Computed values

* hexagonal La2O3 [P-3m1], Si on La's site next to Sr on La's site, charge 0: r2SCAN meta-GGA (remark: such values missed their lab check, which had only other elements) La 3d ΔBE (initial state, defective minus perfect crystal, 2-atom average at 3.3 Å from the defect center) 0.07 eV, initial-state La 3d core-level binding energy shift relative to the pristine crystal for an atom 3.6 Å from the defect center 0.21 eV, La 3d ΔBE (initial state, defective minus perfect crystal, 2-atom average at 5.0 Å from the defect center) -0.01 eV
* rhombohedral LaAlO3 [R-3c, #167], point defect Cu(Al), charge -2: r2SCAN meta-GGA (remark: such values missed their lab check, which had only other elements) lanthanum 3d initial-state chemical shift in binding energy, referenced to the perfect lattice and averaged over the 6 atoms in the lower-valued of 2 distinct sets lying 3.2 Å from the centre of the defect -0.35 eV, mean La 3d BE shift vs. defect-free bulk in the initial-state approximation (2 atoms 3.2 Å from the defect centre, higher-valued of 2 groups at this distance) -0.26 eV, Al 2p ΔBE (initial state, defective minus perfect crystal, 3-atom average at 3.9 Å from the defect center) -0.43 eV